Task: estimate the ωB97X-D3(BJ) result for gaseous Hf(OMe)4(py)⁻ (doublet, anion of: tetramethoxo(pyridine)hafnium).
Answer: Hirshfeld charge on Hf 0.82 e, lowest Hirshfeld charge on a single methoxo ligand -0.34 e, highest Hirshfeld charge on a methoxy ligand -0.32 e, net Hirshfeld charge of the pyridine ligand -0.54 e, Hirshfeld atomic spin population of hafnium 0.04 and Hirshfeld spin population per methoxide ligand 0